Within DFT (LDA), orthorhombic TiPd₂ [Immm, No. 71] is found to have a density of states within about 0.2 eV of the Fermi energy of 0.555 states/eV per atom and a Fermi velocity averaged over the Fermi surface of 3.786 10⁵ m/s.
Within hybrid DFT (HSE06), Y2ZnSi2 [Immm] is found to have a density of states within about 0.2 eV of the Fermi energy of 0.533 states/eV per atom, a Hill shear modulus of 62.03 GPa, a Hill Young's modulus E_H of 150.2 GPa, a Poisson's ratio ν_H in the Hill approximation of 0.211, a polycrystalline longitudinal sound velocity of 5.887 km s⁻¹ and a polycrystalline shear wave velocity of 3.563 km s⁻¹.